Computed values

Ga3SbPAs (Pm) (2 + 2 superlattice) was studied in DFT-PBEsol, where its mean distance from P to its 4 nearest neighbours equals 2.391 Å and its mean distance from Sb to its 4 nearest neighbours equals 2.602 Å.